{"compound": "HKMnTe", "space_group": "Cmcm", "method": "r2SCAN+rVV10", "formation energy [eV/atom]": -0.55}
{"compound": "P2ScSn(0001)", "space_group": "R-3m", "method": "r2SCAN", "work function [eV]": 4.64}
{"compound": "Bi2Te3-type indium sesquitelluride", "method": "rev-vdW-DF2", "formation energy [eV/atom]": -0.24, "observed": "In2Te3 (F-43m): formation enthalpy -45.8 kcal/mol (298 K)"}
{"compound": "F5RbTi(010)", "space_group": "Imma", "method": "r2SCAN", "surface energy [J/m2]": 0.19}
{"compound": "InRbSb4", "space_group": "C2", "system": "temperature: 600, bands: hse06, carriers: electrons, doping: 19", "method": "strained cells' stresses (r2SCAN+rVV10)", "longitudinal modulus, as AMSET was given it [GPa]": 31}
{"compound": "Pt3Si2", "space_group": "P21/m", "system": "(101) surface", "method": "r2SCAN", "surface energy [J/m2]": 1.22}
{"compound": "K2NaSbSe2S2", "space_group": "Fmm2", "method": "r2SCAN+rVV10", "lowest optical vibration at Γ [cm⁻¹]": 63, "highest vibration at Γ, with the longitudinal shift [cm⁻¹]": 377, "mean frequency of the polar vibrations [cm⁻¹]": 109}
{"compound": "CuMg3O4", "space_group": "I4/mcm", "method": "r2SCAN+U", "net magnetic moment [μB/atom]": 0.00}
{"compound": "YNi2Cu2Zn", "space_group": "Cmmm", "method": "phonons alone in r2SCAN, at 300 K", "mean free path of electrons at 300 K in r2SCAN [nm]": 10.1}
{"compound": "GaO3Sc", "space_group": "Pna21", "method": "r2SCAN", "static dielectric constant": 15.2}
{"compound": "metaboric acid(001)", "space_group": "P1", "method": "r2SCAN", "surface energy [J/m2]": 0.19}
{"compound": "TaMo3Tc4", "space_group": "Im-3m", "method": "PBEsol", "volume [Å³/atom]": 15.0}
{"compound": "Cu5Te4", "space_group": "P4mm", "method": "r2SCAN", "shear modulus [GPa]": 19, "Young's modulus [GPa]": 51}
{"compound": "As2Cu", "space_group": "P21/c", "method": "HSE06", "net magnetic moment [μB/atom]": 0.00}
{"compound": "Cu2MoO4", "space_group": "Ibam", "method": "r2SCAN+U", "net magnetic moment [μB/atom]": 0.00}
{"compound": "As7LiNa6S14Sc14(12-35)", "space_group": "R-3", "method": "r2SCAN", "surface energy [J/m2]": 0.69}